Formula & Space group & System & Functional & Result \\
\hline
monoclinic InGa2P3 (indium gallium phosphide) & Cc & - & GFN1-xTB (tight binding) & lowest optical phonon at the zone centre (negative if imaginary) 61.60 cm⁻¹ \\
ordered W0.5Mo0.5S2 & - & 2D sheet, in-plane uniaxial ε = +1.5%, ⊥ shortest lattice translation & Stillinger-Weber (force field) & lowest optical phonon at the zone centre (negative if imaginary) 140.4 cm⁻¹ \\
trigonal ordered Ge0.75Si0.25 & P3m1 & -1.5% [0001] uniaxial strain & rSCAN & lowest optical phonon at the zone centre (negative if imaginary) 62.81 cm⁻¹ \\
rhombohedral Cu3TeS3Cl & R3m & +1.6% isotropic strain within the (0001) plane & PBE & lowest optical phonon at the zone centre (negative if imaginary) 61.50 cm⁻¹ \\
PbS & - & sheet & PBEsol & lowest optical phonon at the zone centre (negative if imaginary) 37.02 cm⁻¹ \\
AlWN2 & P-6m2 & - & PET-OMAD-S (machine-learned potential) & lowest optical phonon at the zone centre (negative if imaginary) -131.4 cm⁻¹ \\
tetragonal TaSbO5 & I4mm & - & CHGNet 0.3.0 (machine-learned potential) & lowest optical phonon at the zone centre (negative if imaginary) 79.24 cm⁻¹ \\
cubic ScN & - & -1.5% isotropic strain within the (001) plane & LDA & lowest optical phonon at the zone centre (negative if imaginary) 281.4 cm⁻¹ \\
CdI2 (cadmium iodide) & - & 2D sheet & PET-OMat-S (machine-learned potential) & lowest optical phonon at the zone centre (negative if imaginary) 30.42 cm⁻¹ \\
tetragonal NaRbHI & P4mm & +2% [001] uniaxial strain, lateral dimensions fixed & PBE & lowest optical phonon at the zone centre (negative if imaginary) 34.80 cm⁻¹; mean electronic relative permittivity 2.751; long-wavelength refractive index (mean over directions) 1.659; birefringence (extraordinary less ordinary index) -0.056 \\
trigonal ordered In0.5Al0.5N & P3m1 & -1% isotropic strain within the (0001) plane & PBE & lowest optical phonon at the zone centre (negative if imaginary) 141.8 cm⁻¹ \\
MgSc2C2 & P-6m2 & - & MACE-MPA-0 (machine-learned potential) & lowest optical phonon at the zone centre (negative if imaginary) -39.50 cm⁻¹ \\
rhombohedral ScAlO3 (scandium aluminum oxide) & R3c & under 4 GPa & rigid-ion Morse (force field) & lowest optical phonon at the zone centre (negative if imaginary) 233.7 cm⁻¹ \\
Ga2PAs & P3m1 & - & GFN1-xTB (tight binding) & lowest optical phonon at the zone centre (negative if imaginary) 59.10 cm⁻¹ \\
rhombohedral NaSbSeTe & R3m & - & PBEsol & lowest optical phonon at the zone centre (negative if imaginary) 82.33 cm⁻¹ \\
Ag5PS4Cl2 & Amm2 & -1.6% biaxial strain in the (010) plane & PBE & lowest optical phonon at the zone centre (negative if imaginary) 22.52 cm⁻¹; mean electronic relative permittivity 6.405; long-wavelength refractive index (mean over directions) 2.531 \\